Simulation summary

When a (01-12) slab of Ca2Zr7O16 in R-3 (O termination above O, O, Zr and Ca) is calculated with r2SCAN, the outward shift δz of outer O atoms with respect to mid-slab is -0.14 Å.
We ran r2SCAN on the (101) surface of FeNi4 in I4/m (ending in half a plane of Fe over Ni) and found that its outward shift δz of outer Fe atoms with respect to mid-slab is -0.18 Å.
We ran r2SCAN on a (11-20) slab of In2(CN2)3 in R-3c (CN4 termination above 2 C) and found that its outward shift δz of outer C atoms with respect to mid-slab is -0.06 Å and its outward shift δz of outer N atoms with respect to mid-slab is -0.04 Å.
When a (100) slab of NdPt in Pnma (Pt termination above Nd) is calculated with r2SCAN, the outward shift δz of outer Pt atoms with respect to mid-slab is -0.27 Å.
When a (103) slab of LaOs2Si2 in I4/mmm (Os termination above Si) is calculated with r2SCAN, the outward shift δz of outer Os atoms with respect to mid-slab is -0.20 Å.
When a (001) slab of Ba3SrIr2O9 in C2/c (a half-occupied layer of BaO termination above O and Ir) is calculated with r2SCAN, the outward shift δz of outer O atoms with respect to mid-slab is 0.33 Å and the outward shift δz of outer Ba atoms with respect to mid-slab is 0.25 Å.
When a (101) slab of Zr2Cr4Si5 in Ibam (Si termination above Zr and Si) is calculated with r2SCAN, the outward shift δz of outer Si atoms with respect to mid-slab is -0.20 Å.
We ran r2SCAN on the (011) surface of Ag3AuF8 in C222 (ending in F over 3 F) and found that its outward shift δz of outer F atoms with respect to mid-slab is -0.38 Å.
When a (101) slab of KCuAlF6 in Pnma (F termination above Cu and K) is calculated with r2SCAN, the outward shift δz of outer F atoms with respect to mid-slab is -0.03 Å.
We ran r²SCAN+U on a (100) slab of spinel nickel orthogermanate (a half-occupied layer of Ni2O4 termination above Ge) and found that its outward shift δz of outer Ni atoms with respect to mid-slab is -0.14 Å and its outward shift δz of outer O atoms with respect to mid-slab is 0.09 Å.
When a (100) slab of Ca2BN2F in Pnma (Ca termination above F) is calculated with r2SCAN, the outward shift δz of outer Ca atoms with respect to mid-slab is -0.24 Å.
When a (101) slab of HoZrSb in I4/mmm (a half-occupied layer of Zr termination above Ho) is calculated with r²SCAN+rVV10, the outward shift δz of outer Zr atoms with respect to mid-slab is -0.18 Å.
We ran r2SCAN on a (100) slab of TaSe4 in P4/mcc (Se termination above Se and Ta) and found that its outward shift δz of outer Se atoms with respect to mid-slab is -0.06 Å.
We ran r2SCAN on a (001) slab of BaPdIn2 in Cmcm (In termination above BaPd) and found that its outward shift δz of outer In atoms with respect to mid-slab is -0.12 Å.
We ran r2SCAN on a (01-11) slab of potassium hexafluoroiridate(IV) in P-3m1 (2 F termination above F) and found that its outward shift δz of outer F atoms with respect to mid-slab is -0.01 Å.
When a (101) slab of La2PtO2 in I4/mmm (La termination above O) is calculated with r2SCAN, the outward shift δz of outer La atoms with respect to mid-slab is -0.18 Å.
We ran r2SCAN on a (201) slab of Pr2Pd2In in P4/mbm (Pd termination above Pr) and found that its outward shift δz of outer Pd atoms with respect to mid-slab is -0.23 Å.
We ran r2SCAN on a (001) slab of Gd2ZrO5 in Cmcm (Gd termination above O) and found that its outward shift δz of outer Gd atoms with respect to mid-slab is -0.22 Å.
When a (11-1) slab of baddeleyite-type niobium(V) oxynitride in P21/c (O termination above N) is calculated with r2SCAN, the outward shift δz of outer O atoms with respect to mid-slab is -0.09 Å.
When a (001) slab of La2MgO4 in I4/mmm (O termination above La) is calculated with r2SCAN, the outward shift δz of outer O atoms with respect to mid-slab is -0.01 Å.
We ran r²SCAN+rVV10 on a (100) slab of ordered Y3GeTe1.5S0.5 in C2/m (Y termination above GeTe) and found that its outward shift δz of outer Y atoms with respect to mid-slab is -0.19 Å.
When a (101) slab of YbAu2Si2 in I4/mmm (a half-occupied layer of Yb termination above Au) is calculated with r2SCAN, the outward shift δz of outer Yb atoms with respect to mid-slab is -0.34 Å.
When a (100) slab of ordered In0.75Al0.25Sb in P-43m (a half-occupied layer of In termination above 2 Sb) is calculated with r²SCAN+rVV10, the outward shift δz of outer In atoms with respect to mid-slab is -1.40 Å.
We ran r2SCAN on the (010) surface of ZnBeSe2 in Pna21 (ending in Se over ZnBe, pattern: 2 of 2 that end so) and found that its outward shift δz of outer Se atoms with respect to mid-slab is 0.12 Å.
We ran r2SCAN on a (110) slab of brownmillerite-type Ca2MnAlO5 (a half-occupied layer of Mn termination above CaO) and found that its outward shift δz of outer Mn atoms with respect to mid-slab is -0.14 Å.
We ran r2SCAN on a (011) slab of K2In2B2P4O16(OH)2 in P-1 (O termination above K) and found that its outward shift δz of outer O atoms with respect to mid-slab is -0.08 Å.
We ran r2SCAN on a (110) slab of TaVB3 in Cmcm (Ta termination above V) and found that its outward shift δz of outer Ta atoms with respect to mid-slab is -0.11 Å.
We ran r2SCAN on a (110) slab of LiGaSi2O6 clinopyroxene in C2/c (O termination above GaO) and found that its outward shift δz of outer O atoms with respect to mid-slab is 0.10 Å.
We ran r2SCAN on the (100) surface of Pd in Fm-3m (ending in Pd over Pd) and found that its outward shift δz of outer Pd atoms with respect to mid-slab is -0.04 Å.
We ran r2SCAN on a (10-11) slab of Pd7P3 in R-3 (Pd termination above P) and found that its outward shift δz of outer Pd atoms with respect to mid-slab is -0.17 Å.
We ran r2SCAN on the (001) surface of Nb2GeSiSb2 in P-4m2 (ending in Sb over Nb) and found that its outward shift δz of outer Sb atoms with respect to mid-slab is 0.06 Å.
When a (010) slab of arsenopyrite-type rhodium diantimonide (Sb termination above Rh) is calculated with r2SCAN, the outward shift δz of outer Sb atoms with respect to mid-slab is 0.00 Å.